the reaction 1/2 [RhCl(PF3)2]2(g) + 1/6 SiH4(g) → Rh(s) + 2 PF3(g) + 1/6 SiCl2(g) + 2/3 HCl(g)
functional: ωB97M-V with measured sublimation enthalpies
remark: this method missed its lab check
ΔH(298 K) of reaction: 0.61 eV

fourth first-order saddle point for rupture of the Zr-O bond of the Zr(OH)3-OZr(OH)3 cluster (a model of ZrO2) by H2SO4 in aqueous solution, 3 further explicit waters, etchant at 1 mol/L, its parts already together, a path on which the metal first binds the new group; at this point: Zr-O breaks
functional: ωB97M-V/SMD//B3LYP-D4
Wiberg bond index of the Zr–O bond to the leaving group: 0.05
IAO charge on the central Zr atom: 1.81 e
IAO charge on the leaving O: -0.69 e

aqueous cleavage of the Si-B bond of SiF3-BH3⁻ (a cluster model of boron-doped silicon) by F⁻, 3 further explicit waters, etchant at 1 mol/L, associative path
functional: LC-ωPBE-D3(BJ)/SMD//B3LYP-D4
remark: this method missed its lab check; continuum solvation is poor at so high a charge
ΔG‡ at 25 °C (maximum rise in G from the reactants or any prior minimum): 136.7 kJ/mol
lg(k/s⁻¹) per bond from Eyring theory at 25 °C and c(etchant) = 1 mol/L: -11.2

HZO (P2_1, No. 4), strontium at the hafnium position, an ordered alloy
functional: r²SCAN
unpaired electron count at charge 0: 0.0
unpaired electron count at charge -1: 1
unpaired electron count at charge -2: 0.0

In-Ga-Zn oxide (amorphous, 1:3:6 metal atomic ratio), Zn atom (bonded to 4 O; 3.54 Å from the defect) at an O vacancy (charge 0; the missing O was bonded to 4 Zn; nearest metals Zn at 1.6 Å, Zn at 1.8 Å, Zn at 1.9 Å, Zn at 2.6 Å and Ga at 3.5 Å)
functional: LAK on r2SCAN geometries
remark: such values missed their lab check; a learned potential made the glass
⁶⁷Zn quadrupole coupling C_Q (eQV_zz/h): 19.2 MHz

amorphous SiO2 surface with 4.1 OH groups per nm², band of the O-H stretch of weakly hydrogen-bonded OH bonded to Si (one mode per cell) at the reacting site before the step O-H* + (O)2MoCl3* → (O)3MoCl2* + HCl (earlier: MoCl5 binds at O-H and loses Cl as HCl, then the grafted group loses Cl as HCl to another O-H), 1.5 nm² cell
functional: r2SCAN+rVV10
remark: one small patch, and a learned potential made the glass
⟨d⟩ of the stretching bonds: 0.964 Å
H···Cl hydrogen bond distance: 2.78 Å

amorphous ternary oxide containing gallium and zinc in a mole ratio of 2 to 1, Zn atom (bonded to 4 O; 3.89 Å from the defect) at an O vacancy (charge 0; the missing O was bonded to 2 Ga and 1 Zn; nearest metals Ga at 1.5 Å, Ga at 1.6 Å, Zn at 1.6 Å, Zn at 3.7 Å and Ga at 3.8 Å)
functional: r²SCAN
remark: such values missed their lab check; a learned potential made the glass
⁶⁷Zn quadrupole coupling C_Q (eQV_zz/h): 36.5 MHz
EFG asymmetry parameter η: 0.36

4H-silicon carbide, lanthanum at the silicon position, 4H polytype, quasi-cubic (k) Si site, neutral, 1 unpaired electron, averaged over directions
functional: r2SCAN + T-matrix and Boltzmann transport
remark: this method missed its lab check; leaves out scattering by the defect's spin or reorientation; rough, as it's largely extrapolated to long waves
κ_L at 300 K with 1 × 10²¹ defects/cm³: 31.9 W/(m·K)

reaction ZrCpCl3* + H* → ZrCl3* + CpH* on Si-terminated ZrSi2(021) (axes c < a < b)
functional: harmonic transition-state theory on RPBE//rev-vdW-DF2
remark: the saddle is only one stage's, and another may be higher; DFT didn't follow the whole path
base-10 logarithm of the per-site forward rate constant in s⁻¹ at 200 °C and unit coverages: -8.1
base-10 logarithm of the per-site forward rate constant in s⁻¹ at 300 °C and unit coverages: -4.3
base-10 logarithm of the per-site forward rate constant in s⁻¹ at 400 °C and unit coverages: -1.5
log10 of the reverse rate constant in s⁻¹ at 300 °C, per site at unit coverages: 0.0

an O vacancy near the interface of amorphous Y2O3 on amorphous SiO2, 1.3 Å into the amorphous Y2O3 from interface 1, at a site bonded to 4 Y
functional: TASK
remark: one site in one model; not converged with the cell's size; a lower structure may be missing; the same calculation in HSE06 missed its lab check
U_eff (q = +1): 0.56 eV

an extra Ti atom in amorphous Si2N2O, Fermi level at mid-gap
functional: r²SCAN
remark: not checked against measurements; a learned potential made the glass; the guest binds to a flaw of the glass in some cells
thermodynamically stable charge state: 1 e

cubic cadmium telluride, germanium at the tellurium position
functional: HSE06
remark: spin-orbit coupling matters here, and is left out; a charge may not be stable
(4+/2+) charge transition level above the VBM: 0.07 eV
(4+/2+) charge transition level below the CBM: 1.50 eV
(1−/2−) charge transition level above the VBM: 1.29 eV
(1−/2−) charge transition level below the CBM: 0.29 eV

Ir in place of one Co atom 0.9 Å below the Co/Si-terminated CoSi(100) surface
functional: r2SCAN+rVV10 on rescaled rev-vdW-DF2 geometries
remark: the same calculation in rev-vdW-DF2 missed its lab check on pure metals; the slab may have a lower magnetic state; the clean slab may be magnetic
reaction energy for substituting Ir for Co, consuming solid Ir and forming ferromagnetic solid Co: -0.47 eV

diamond-cubic Ge (Fd-3m), vacancy of Ge next to interstitial O, net spin 0 μB at charge 0 and 1 μB at charge -1
functional: HISS
offset ΔQ of the potential energy curve minima for charge states 0 and -1: 2.75 amu^½ Å
ΔR_max between charge states 0 and -1: 0.13 Å

Ag_4 supported on the 0.5 ML (2×1) phase of O chemisorbed in the threefold hollows of Mo(110), lowest heaped or upright form
functional: r2SCAN+rVV10
shortest Ag-Ag distance in the cluster: 2.65 Å
minimum distance to surface Mo atoms: 2.80 Å
Bader charge transfer from the cluster to the support (positive when the cluster loses electrons): -0.11 e
total Hirshfeld spin moment of the cluster: 0.0 Bohr magnetons
adhesion energy from a single-point free-cluster reference at the supported geometry (positive if bound): 5.18 eV

stibnite antimony trisulfide, palladium at the antimony position, on the 4c site with 5 S neighbours at a mean 2.70 Å, with the pure elements as reservoirs
functional: HSE06
remark: a hybrid suits this metal reservoir poorly; not checked against measurements
formation energy (E_F = E_g/2): 0.34 eV
lowest-formation-energy charge state at midgap: -1 e
defect formation energy at the valence band maximum (q = +1): 0.43 eV
defect formation energy at the valence band maximum (q = 0): 0.65 eV
defect formation energy at the valence band maximum (q = -1): 1.26 eV
defect formation energy at the valence band maximum (q = -3): 3.94 eV

amorphous ternary oxide containing indium and zinc in a mole ratio of 1 to 3, Zn atom (bonded to 3 O; to 5 O without the defect; 1.85 Å from the defect) at an O vacancy holding one H (charge -1; as H on metal; the missing O was bonded to 1 In and 3 Zn; nearest metals In at 1.7 Å, Zn at 1.9 Å, Zn at 2.0 Å, Zn at 2.2 Å and Zn at 3.1 Å)
functional: LAK on r2SCAN geometries
remark: such values missed their lab check; a learned potential made the glass; it may ionize in a larger cell; metals trap two of the electrons, and in HSE06 such forms are almost never as stable as charge +1
⁶⁷Zn quadrupole coupling C_Q (eQV_zz/h): -8.6 MHz

copper (Fm-3m, No. 225), ordered alloy with Ti substituting for 1 of 16 Cu atoms, neutral Cu15Ti cell of symmetry Im-3m, in tension along [110], other stresses relaxed
functional: RPBE
remark: not checked against measurements; earlier instabilities weren't tested
ideal tensile strength (ITS, first local maximum in true stress): 3.83 GPa
engineering strain corresponding to the ideal tensile strength: 6.9 %
change in ideal tensile strength relative to the pure host: -13.6 %

transition state for the gas-phase abstraction reaction Al(C2H5)3 + O → Al(CH3CH)(C2H5)2 + OH, triplet path
functional: ωB97X-D3(BJ)
magnitude of ν_imag: 1604 1/cm
d(Al–O) of the additional bond between the reactants: 1.77 Å
Al-O MBO (additional reactant–reactant bond): 0.99
sum of Hirshfeld charges on the atoms of the first reactant: 0.35 e
net spin population (α − β) on the first reactant moiety: 1.40

ZB gallium arsenide, bromine diffusing interstitially, path: the lowest for long-range travel, charge +1
functional: r²SCAN
remark: this method missed its lab check
migration barrier at a hydrostatic volumetric strain of -1.5%: 1.127 eV
migration barrier at a hydrostatic volumetric strain of +1.5%: 1.062 eV
diffusion barrier with -2% equibiaxial strain applied in the (001) plane (most favourable orientation): 0.975 eV
diffusion barrier with +2% equibiaxial strain applied in the (001) plane (most favourable orientation): 0.975 eV
E_m under [110] uniaxial stress at -1% strain (most favourable orientation): 1.130 eV
E_m under [110] uniaxial stress at +1% strain (most favourable orientation): 1.124 eV

amorphous ternary oxide containing indium and zinc in a mole ratio of 1 to 5, O atom (bonded to 1 In and 3 Zn; 2.68 Å from the defect) at interstitial H (charge +1; as a hydroxyl; nearest metals Zn at 2.4 Å, Zn at 2.5 Å, Zn at 2.5 Å, Zn at 2.6 Å and Zn at 2.6 Å)
functional: r²SCAN
remark: such values missed their lab check; a learned potential made the glass; includes a lasting rearrangement of the glass
¹⁷O quadrupole coupling C_Q (eQV_zz/h): 4.30 MHz
EFG asymmetry parameter η: 0.44

a shorted capacitor of polar (Pca21) Hf0.5Zr0.5O2 (001) between Ti-ended TiN(111) electrodes, 8 cation planes thick, ordered alloy, rock-salt TiN strained to fit the film, abrupt single-domain model, polarization counted from cubic fluorite, with 1/2 O added for each outermost cation at its top interface, polarized toward the top interface
functional: r2SCAN+rVV10
remark: not checked against measurements
internal electric field along the film normal (positive along the polarization): -2.2 MV/cm

InAlP2 (P-4m2, No. 115), cobalt at the aluminum position, in the growth that favours it most, with chemical potentials relative to the elements of -0.38 eV for Co and -0.83 eV for Al
functional: r2SCAN with HSE06 band edges
remark: not converged with the cell's size; not checked against measurements
defect formation energy at the valence band maximum (q = +1): 1.77 eV

diamond cubic Si (Fd-3m), Au on Si's site next to S on Si's site, charge 0, spin 1/2, about Cs symmetry, nucleus: Si with 3 Si at 2.32 to 2.36 Å and 1 Au at 2.38 Å, 2.38 Å from the atom with the most spin, mean of 2 alike
functional: r2SCAN on HSE06 geometries
site spin magnetisation (Voronoi-cell integration): 0.181 electrons